DFT-HSE06 run on Li8PbO6 (space group R-3, no. 148), (2-1-16) surface plane, O termination above Li3O2, from the bulk band edges finished: IP = 6.1 eV
DFT-HSE06 run on Cu5O2(AsO4)2 (space group P-1), (110) surface, ending in CuO over O, from the bulk band edges finished: IP = 7.5 eV
DFT-r2SCAN run on Cu6Zn3As4S12 (space group R3), (01-12) surface, ending in CuS over CuS and Zn, from the bulk band edges finished: IP = 5.2 eV
DFT-HSE06 run on Y4C7 (space group P21/c), (001) surface, ending in Y over 2 C, from the bulk band edges finished: IP = 3.3 eV
r2SCAN+U run on Cu2Mn3O8 (space group C2/m), (110) surface, ending in O over O and Cu, from the bulk band edges finished: IP = 6.8 eV
DFT-r2SCAN run on Ag2InBSe4 (space group I-4, no. 82), (110) surface plane, AgBSe2 termination above Se, from the bulk band edges finished: IP = 5.7 eV
DFT-r2SCAN run on MgZn4S5 (space group P3m1), (10-10) surface, ending in Zn5S5 over Mg2Zn3S5, from the bulk band edges finished: IP = 6.5 eV
r2SCAN+rVV10 run on C10H12Br4N2Pb (space group C2/m, no. 12), (010) surface plane, 2 H termination above 2 C, C2H2, 2 C and N2H2Br2, from the bulk band edges finished: IP = 4.0 eV
DFT-HSE06 run on AuV2S4 (space group Imm2), (010) surface, ending in 2 S over 2 V, from the bulk band edges finished: IP = 6.7 eV
DFT-HSE06 run on delafossite YCuO2 (space group R-3m, no. 166), (01-15) surface plane, half a plane of Cu termination above YO2, from the bulk band edges finished: IP = 5.1 eV
DFT-r2SCAN run on K2SrNb6Cl18 (space group R-3), (01-12) surface, ending in Cl over K, 2 Cl and Nb, from the bulk band edges finished: IP = 5.0 eV
DFT-HSE06 run on CuAuF5 (space group P-1), (010) surface, ending in half a plane of Au over F, from the bulk band edges finished: IP = 9.3 eV
DFT-r2SCAN run on Ca2CrN3 (space group P-1), (001) surface, ending in N over Ca, from the bulk band edges finished: IP = 4.0 eV
DFT-HSE06 run on half-Heusler TaRuSb, (100) surface plane, half a plane of Ru termination above TaSb, from the bulk band edges finished: IP = 4.6 eV
DFT-HSE06 run on K6CoSe4 (space group P6_3mc, no. 186), (10-10) surface plane, K termination above 2 K, from the bulk band edges finished: IP = 3.3 eV
DFT-HSE06 run on Rb2ZnBr4 (space group Pnma, no. 62), (001) surface plane, Rb termination above 2 Br, from the bulk band edges finished: IP = 6.7 eV
r2SCAN+rVV10 run on Zn2MnTe3 (space group Cc, no. 9), (33-1) surface plane, Zn2MnTe3 termination above Zn2MnTe3, from the bulk band edges finished: IP = 5.5 eV
DFT-HSE06 run on NaGaCr2O8 (space group C2/m, no. 12), (110) surface plane, half a plane of O termination above Cr, half a plane of O and 2 O, from the bulk band edges finished: IP = 10.3 eV
r2SCAN+rVV10 run on ordered InAs0.25P0.75 (space group P-43m, no. 215), (110) surface plane, In2AsP termination above In2P2, from the bulk band edges finished: IP = 5.3 eV